First-principles data

amorphous HfO2 bearing 6.7 fluorine atoms per square nanometer, surface Hf atom (bonded to 5 O and F, and to Cl of the adsorbate; 3.4 Å below the adsorbate-free surface's top heavy atom) beside intact adsorbed SiCl4, at a coverage of 0.84/nm² by r2SCAN+rVV10 (remark: one small patch, and a learned potential made the glass; the surface is metastable, as it has a lower form; at best metastable, as a reacted form is lower) → shortest Hf–O bond 1.95 angstrom, maximum bond distance r_max(Hf–O) 2.48 angstrom, r(Hf-F) 2.09 angstrom, substrate–adsorbate bond distance d(Hf–Cl) 3.03 angstrom